{"formula": "amorphous Hf0.5Zr0.5O2 on amorphous SiO2", "case": "model's only O atom bonded to one Hf and one Zr in the amorphous Hf0.5Zr0.5O2 in a stack", "xc": "PBEsol on HSE06 geometries", "remark": "atoms' shifts narrowly missed their lab check; one small model of the interface", "initial-state O 1s core-level shift relative to the mean line inside amorphous Hf0.5Zr0.5O2 [eV]": -0.57}
{"formula": "4H-SiC", "sg": "P63mc", "case": "Zn on Si's site, 4H polytype, charge +1, spin 3/2, on the hexagonal site of Si, about C3v symmetry, nucleus: Si with 4 C at 1.87 to 1.88 Å, 1.87 Å from the atom with the most spin, mean of 3 alike", "xc": "r²SCAN on HSE06 geometries", "remark": "the isotropic part lacks core polarization", "Si-29 contact hyperfine constant [MHz]": 6.36, "anisotropic ²⁹Si hyperfine constant b (A∥ = a + 2b) [MHz]": -0.40}
{"formula": "SiH4* on NiSi(010) (Ni/Si termination, cell with b < a < c)", "xc": "detailed balance with unit sticking on optB88-vdW//rev-vdW-DF2", "remark": "the same calculation in rev-vdW-DF2 missed its lab check on binding energies; some starts fell apart, so it may be short-lived", "log10 of the desorption rate constant in s⁻¹ at 200 °C": 9.0, "log10 of the desorption rate constant in s⁻¹ at 300 °C": 10.2, "log10 of the desorption rate constant in s⁻¹ at 400 °C": 11.0}
{"formula": "PtSi", "sg": "Pnma, No. 62", "case": "randomly distributed O interstitials, c = 6.0/100 per lattice site, no phonons, direction-averaged", "xc": "LDA + Kubo-Greenwood on PBEsol geometries", "remark": "not checked against measurements; the perfect host distorts too; part may come from the host's own distortion; many defects may have changed form on relaxing", "residual resistivity ρ_0 [uOhm cm]": 171, "ρ_res/c (c = defect concentration) [μΩ cm per % of sites]": 28}
{"formula": "gas-phase reaction MoCp(allyl)(CO)2 + NH3 → Mo(allyl)(NH2)(CO)2 + CpH", "xc": "ωB97M-V//PBE0-D3(BJ)", "remark": "not checked against measurements", "ΔH_rxn at 298 K [kJ/mol]": 206.7, "Gibbs energy change on reaction at 298 K and 1 bar [kJ/mol]": 194, "Gibbs energy change on reaction at 500 K and 1 bar [kJ/mol]": 185, "Gibbs energy change on reaction at 700 K and 1 bar [kJ/mol]": 175}
{"formula": "clean Mo(110)", "case": "surface Mo atom (bonded to 10 Mo, and to Cl and Mo of the adsorbate; 0.1 Å above the adsorbate-free surface's top heavy atom; one of 2 alike) beside the adsorbed product of the step MoOCl4 → MoOCl3* + Cl*, surface coverage 0.89 nm⁻²", "xc": "r²SCAN ΔSCF on r²SCAN+rVV10 geometries", "remark": "its lab check passed, but had no case like this; the product may have lower forms", "BE(Mo 3d5/2) relative to the Fermi edge with single-line experimental calibration [eV]": 227.78, "binding energy offset of the molybdenum 3d5/2 photoemission peak from the substrate's own peak [eV]": -0.12, "ΔBE_initial(Mo 3d5/2) vs. substrate peak [eV]": -0.08, "relaxation contribution to the Mo 3d5/2 chemical shift with respect to the substrate peak [eV]": -0.04}
{"formula": "gaseous Ni(OMe)2⁻", "case": "anion of: dimethoxonickel", "xc": "ωB97M-V//ωB97X-D3(BJ)", "spin degeneracy of the electronic ground state": 2}
{"formula": "Gd dopant on the Zr site at the 180° (010) domain wall in orthorhombic Pca2_1 ZrO2", "case": "tetragonal mode in phase across the wall, in-register polar layers, -1 charge state, defect position (0, 0, 0) in nonpolar parent cell units, one defect every 54 Å² of wall", "xc": "r²SCAN+rVV10", "remark": "not checked against measurements; the wall slides freely from some places; uncorrected for its images' field, which can attract the wall", "defect binding energy at the domain wall, where positive values favor binding [eV]": 0.177}
{"formula": "gaseous TeEt2", "case": "name: diethyltellurium", "xc": "binary-encounter-Bethe (BEB) theory on Hartree-Fock orbitals with an ωB97M-V threshold", "remark": "not checked against measurements", "k_iz (Maxwellian, T_e = 2 eV) [m³/s]": 1.1e-15, "k_iz (Maxwellian, T_e = 3 eV) [m³/s]": 6.3e-15, "k_iz (Maxwellian, T_e = 5 eV) [m³/s]": 3.1e-14, "k_iz (Maxwellian, T_e = 10 eV) [m³/s]": 1.3e-13}
{"formula": "Ru", "sg": "Fm-3m, No. 225", "case": "hafnium on a ruthenium site at a coherent twin boundary (CTB) on (111)", "xc": "r2SCAN", "remark": "this method missed its lab check", "change in fault energy per 1% of sites, estimated for a dilute random solid solution [mJ/m²]": -1.0}
{"formula": "amorphous 5:1:6 indium-gallium-zinc oxide", "case": "Zn atom (neighbours O at 1.93, 1.96, 1.97 and 2.01 Å; nearest metal Zn at 2.73 Å), quenched structure 1, no defects", "xc": "r2SCAN", "remark": "not checked against measurements; a learned potential made the glass", "initial-state Zn 1s core-level binding energy shift relative to the Zn average in the defect-free film [eV]": -0.08}
{"formula": "clean Si(001)-(2×1) surface, ε_xx = ε_yy = +1.5%", "case": "reaction Al (adatom) + Si (top layer) → Al (top layer) + Si (adatom) (an adatom's exchange into the top layer), 2.44 nm² surface cell", "xc": "r²SCAN+rVV10", "remark": "a bare dimer is flat rather than buckled in some state; its electronic state is in doubt; on this stretched face a flat dimer may be lower", "zero-point energy correction to the activation energy [eV]": -0.01}
{"formula": "additional rhodium atom in the amorphous TaC matrix", "case": "initial guess: largest voids, structure relaxed, mean across sites", "xc": "r2SCAN", "remark": "a learned potential made the glass", "net Bader charge on Rh in the relaxed resting position [e]": -0.28, "Rh Bader volume at the local minimum [Å3]": 16.0, "magnetic moment of Rh at rest [μ_B]": 0.0, "d_min(Rh–X) at rest, X = any neighbouring atom [Å]": 2.12}
{"formula": "Cu self-diffusion along the coincidence interface of Cu(111) with Al-terminated wurtzite AlN(0001)", "case": "matched at 13:9 surface cells, rotated by 13.9°, AlN strained by -2.2% and -2.2%", "xc": "PBEsol", "remark": "the same calculation in r2SCAN missed its lab check; an idealized interface", "energy required to form a Cu vacancy [eV]": 1.17, "Cu self-interstitial formation energy [eV]": 2.35}
{"formula": "clean ruthenium (0001) versus OH-terminated amorphous SiO2 (4.1 OH/nm²)", "case": "initial uptake of bis(2,4-dimethylpentadienyl)ruthenium after the inhibitor aniline (100 Pa; a full layer wherever it stays), precursor pressure at the surface 10 Pa", "xc": "transition-state theory on optB88-vdW//r²SCAN+rVV10 (no better than guessing on published processes)", "remark": "r2SCAN+rVV10 missed its lab check on sticking probabilities; first steps on ideal surfaces, not a film's selectivity; one patch of a glass that a learned potential made; the limits are for a further step that takes 1 s or no time; the slab has a lower form; this approach missed its lab check on selectivity; uptake on Ru(0001) may be too high; uptake on SiO2 is rough", "lower bound on the uptake rate on Ru(0001) relative to that on SiO2 at 150 °C, as log10": -5.1, "upper limit of log10 of the uptake rate on Ru(0001) over that on SiO2 at 150 °C": 0.8}
{"formula": "hydroxylated α-cristobalite SiO2(101) (single silanols, 4.9 OH/nm²)", "case": "band of the O-H stretch of hydrogen-bonded OH bonded to Si (the higher in wavenumber of 2 such; one mode per cell) at the reacting site after the step Hf-O-H* + SiCl4 → Hf-O-SiCl3* + HCl (earlier: HfCl4 binds at O-H and loses Cl as HCl, then H2O replaces the grafted group's Cl with OH, releasing HCl (three times)), cell area 1.6 nm²", "xc": "rev-vdW-DF2", "remark": "such values missed their lab check in r2SCAN+rVV10; the product may have lower forms", "wave number (harmonic) [1/cm]": 3340}
{"formula": "additional gallium atom in the amorphous Ta36Si14N50 matrix", "case": "initial guess: largest voids, structure relaxed, mean across sites", "xc": "PBEsol on r²SCAN geometries", "remark": "the same calculation in r2SCAN missed its lab check; a learned potential made the glass; the glass settled further at some sites; single hops understate the barrier to diffusion", "lowest single-hop migration barrier [eV]": 1.50, "dissolution energy at the saddle point of the lowest-barrier hop, relative to bulk Ga [eV]": 2.02}
{"formula": "amorphous In-Ga-O with In:Ga = 3:1", "case": "O atom (neighbours In at 2.11 Å (which has 4 O), In at 2.19 Å (6 O), In at 2.27 Å (6 O), In at 2.45 Å (5 O); 2.59 Å from the defect) at an O vacancy (charge +2; the missing O was bonded to 3 In; nearest metals In at 2.3 Å, In at 2.5 Å, In at 2.6 Å, In at 2.6 Å and Ga at 3.5 Å)", "xc": "r²SCAN ΔSCF", "remark": "not checked against measurements; a learned potential made the glass; without the cell's charged background, about 0.2 eV higher per unit of positive charge", "O 1s XPS binding energy shift vs. the mean over O atoms in the defect-free film [eV]": 0.25}
{"formula": "gaseous Ga(iPr)", "case": "name: isopropylgallium", "xc": "PBE0-D3(BJ)//ωB97X-D3(BJ)", "vertical ionisation energy (VIE) [eV]": 7.23}
{"formula": "gaseous GeMe2I⁻", "case": "singlet, anion of: iododimethylgermanium", "xc": "ωB97X-D3(BJ)", "Hirshfeld charge q(Ge) [e]": -0.07, "Hirshfeld charge on each CH3 ligand [e]": -0.26, "Hirshfeld charge q(I) [e]": -0.42}
{"formula": "reaction SiF* → F* + Si* on Mo/Si-terminated tetragonal MoSi2(110)", "xc": "optB88-vdW//rev-vdW-DF2", "remark": "not checked against measurements", "ΔE_rxn (species adsorbed separately) [eV]": 0.09}
{"formula": "a parallel bilayer of BN sliding from Ab Bc to Ab Ca stacking", "case": "at -1% biaxial strain, sites lettered from the bottom, anions in capitals", "xc": "rev-vdW-DF2", "remark": "not checked against measurements; sensitive to the choice of valence shells", "shear DW energy (FK model) [eV/nm]": 0.697, "formation energy of a tensile domain wall within the FK model [eV/nm]": 1.135, "tensile DW width (FK model) [nm]": 11.52}
{"formula": "amorphous InGaZnO4 (cooled at 270 K/ps)", "case": "Zn atom (bonded to 4 O; 2.48 Å from the defect) at an O vacancy holding two H (charge +2; as one H on metal and a hydroxyl; the missing O was bonded to 2 In and 2 Ga; nearest metals Ga at 1.8 Å, In at 2.0 Å, Ga at 2.4 Å, In at 2.6 Å and In at 3.7 Å)", "xc": "HSE06 on r²SCAN geometries", "remark": "such values missed their lab check; a learned potential made the glass; the sign means little, as η is near 1", "⁶⁷Zn NMR quadrupolar coupling parameter C_Q [MHz]": -41.9}
{"formula": "amorphous 1:2:1 indium-gallium-zinc oxide", "case": "36 Ga atoms, quenched structure 1, no defects", "xc": "r2SCAN", "remark": "not checked against measurements; a learned potential made the glass", "standard deviation of per-atom Ga 1s binding-energy shifts in the initial-state approximation [eV]": 0.19, "most negative Ga 1s core-level binding-energy shift from the average (initial-state approximation) [eV]": -0.31, "highest Ga 1s binding energy shift from the atoms' average in the initial-state approximation [eV]": 0.42}